Simulation summary

| Crystal | System | Method | Remark | In 3d5/2 core ionization energy (relative to the vacuum level of the surface with no adsorbate, calibrated using one experimental peak) [eV] |
|---|---|---|---|---|
| bare bixbyite In2O3(111) | surface In atom (bonded to 4 O, and to Cl of the adsorbate; 0.9 Å below the adsorbate-free surface's top heavy atom) beside reacted TaCl5 (split into Cl4Ta (on In and O) and Cl (on In)), coverage 0.56 per nm² | PBEsol ΔSCF on r2SCAN+rVV10 geometries | its lab check passed, but had no case like this; its calibration, in a metal, may not carry over; other products may be lower | 449.73 |